* Cu [Fm-3m], B_i-H_i defect pair, supercell of 108 sites, pair distance 3.72 Å, 1 shared host neighbour, B with 6 and H with 6 neighbouring Cu: r²SCAN (remark: not checked against measurements; the lone B has another site of nearly the same energy) E_bind (> 0 attractive, < 0 repulsive) -0.014 eV